DFT results

Within DFT-r2SCAN, MnV2B2 in P4/mbm is found to have a formation enthalpy of -0.69 eV atom⁻¹. Within DFT-r2SCAN, Gd4Te7 in P-42m is found to have a formation enthalpy of -1.49 eV atom⁻¹. In3CuP2S2 in P-4m2 was studied in DFT-r2SCAN, where its formation enthalpy equals -0.49 eV atom⁻¹. Within r2SCAN+rVV10, CuSr2GeSi2 in Pmm2 is found to have a formation enthalpy of -0.54 eV atom⁻¹. Al2Zn3Ba in P6/mmm was studied in r2SCAN+rVV10, where its formation enthalpy equals -0.16 eV atom⁻¹. Within DFT-r2SCAN, terbium(III) telluride in Fddd is found to have a formation enthalpy of -1.70 eV atom⁻¹. Measurements on GaMg2 (P-62c) find a formation enthalpy of -0.12126 eV/atom (referred to solid Mg and solid Ga). Within DFT-r2SCAN, GaMg2 in P-62c is found to have a formation enthalpy of -0.16 eV atom⁻¹. Within DFT-HSE06, LiSiBO4 in I-4 is found to have a formation enthalpy of -2.69 eV atom⁻¹.